First-principles data

Compound; Space group; Case; Method; Remark; Surface energy γ [J/m²]
NbON; Pbca; (100) slab; r2SCAN+rVV10; -; 1.6
Cd5Si2As6; P2_12_12_1; (001) slab; r2SCAN+rVV10; -; 0.5
LaAgTi2O6; Pc; (11-1) surface; r2SCAN; -; 1.2
Hf4Si3AsTe4; P2_1/m; (001) slab; r2SCAN; -; 0.1
gamma′-Fe4N; Pm-3m; (100) slab; r2SCAN; -; 1.9
cesium zinc thallium germanide Cs6ZnTl6Ge6; R-3; (0001) slab; PBEsol; -; 0.2
delta-GeS2; I41/acd; (101) surface; r2SCAN+rVV10; -; 0.6
lanthanum gallium carbide LaGaC3; P6/mmm; (0001) slab; r2SCAN; -; 0.7
magnesium silicide MgSi; P2_1/m; (013) slab; r2SCAN; -; 0.7
magnesium beryllium oxide MgBe7O8; P3m1; (21-30) slab; r2SCAN; -; 1.3
Ga3GeSbAs2; Pmn2_1; (100) slab; r2SCAN+rVV10; -; 0.8
lead bismuth telluride Pb3Bi2Te6; C2/m; (11-1) slab; r2SCAN+rVV10; -; 0.3
epsilon1-Cu3Ge; -; (001) slab; r2SCAN; -; 1.0
Sc-Ir-Al compound ScIr2Al; Fm-3m; (100) slab; PBEsol; -; 2.6
Ba4PdAs2; Cc; (110) surface; r2SCAN+rVV10; may be polar; 0.8
magnesium gallium germanide Mg6GaGe2; P-62m; (21-31) slab; r2SCAN; -; 0.8
KZn4As2P; R-3m; (10-17) slab; r2SCAN+rVV10; may be polar; 0.6
Pd3CuH4; Pbam; (110) surface; r2SCAN; -; 0.6
cobalt manganese nitride CoMn2N3; P-3m1; (10-11) slab; r2SCAN; -; 1.3
MgTiSb2O8; Cmm2; (100) slab; r2SCAN; -; 0.8
beryllium hydride BeH2; I-42d; (112) slab; r2SCAN; -; 0.4
titanium tantalum boride TiTaB2; Pmc2_1; (021) slab; r2SCAN; -; 3.4
KBa2PbTi2Nb2O12; P-4m2; (110) surface; r2SCAN; -; 1.0
chalcopyrite ZnGeSb2; -; (111) slab; r2SCAN+rVV10; may be polar; 0.8